Calculated properties

Compound; Space group; System; Functional; Result
Ba4I5Cl3; Pm; -; LDA; total (electronic + ionic) dielectric constant 8.7
(110)-oriented chalcopyrite MgSiN2 surface; -; 4.9 Å film; HSE06@PBE; ionization energy 5.93 eV
intermetallic PtInGa; #216; Ag_In defect, 1 in 8; optB88-vdW; DOS near E_F (about ±0.4 eV) 0.398 states/eV per atom
scandium lead niobium oxide (ScPb2NbO6); #25; -; PBE; volume 14.5 A^3/atom